crystal & space group & system & method & remark & result & measured \\
\hline
MgSnSi2O7 & C2, monoclinic & - & DFT-PBE & - & formation energy -2.5 eV per atom & - \\
BaAl2HfO6 & Imm2, orthorhombic & - & MACE-MPA-0+D3(BJ) (machine-learned potential) & - & volume 11 Å³ per atom & - \\
Ti3AlGe & Pm-3m & - & PET-MAD-S 1.6 (machine-learned potential) & - & bulk modulus 93 GPa & - \\
1T-PtSe2 & - & +0.75% (0001) biaxial strain & PBE+D3(BJ) & - & theoretical band gap 0.0 eV & PtSe2 (1T, P-3m1): band gap = 0.62 eV (film, bilayer, scanning tunneling spectroscopy) \\
Mg2Pb & Fm-3m & -2% uniaxial strain along [110] & r²SCAN+D3(BJ) & - & theoretical band gap 0.0 eV & - \\
BaSnZr2O6 & Pmm2 & -1% biaxial strain in the (001) plane & DFT-r2SCAN & - & electron effective mass 0.83 electron masses & - \\
MgLu2In & Fm-3m, cubic & - & r²SCAN+rVV10 & - & elastic constant C44 66.00 GPa; Poisson's ratio (Hill average) 0.303 & - \\
Ni3Os & I4/mmm, tetragonal & - & DFT-PBE & without LO-TO splitting & highest zone-center phonon 266 cm⁻¹ & - \\
Zr3SiO8 & C2/m & - & DFT-PBE & - & volume 12 Å³ per atom & - \\
NaPb3 & P4/mmm, tetragonal & - & MACE-MPA-0 (machine-learned potential) & doubtful & shear modulus (Hill average) 12.13 GPa; Young's modulus (Hill average) 32.46 GPa; elastic constant C11 46.22 GPa; elastic constant C12 27.04 GPa; elastic constant C44 14.19 GPa; highest zone-centre vibration of the computed cell 133.4 cm⁻¹ & - \\
MoFeCo3Cu3 & P-4m2, tetragonal & - & DFT (LDA) & doubtful: it includes the strain energy of another functional's geometry & formation energy 0.2 eV per atom & - \\
LiBaMn2F11 & I4/mcm, tetragonal & - & PBE+U & - & volume 15 Å³ per atom & - \\